compound & symmetry & theory & remark & energy of mixing from W2Mn4GeSi and W2Cr4GeSi in the P4/mmm structure [meV/atom] \\
\hline
orthorhombic W$_{4}$Mn$_{5}$Cr$_{3}$Ge$_{2}$Si$_{2}$ & Fmm2, no. 42 & DFT-HSE06 & doubtful: it includes the strain energy of another functional's geometry & 113.6 \\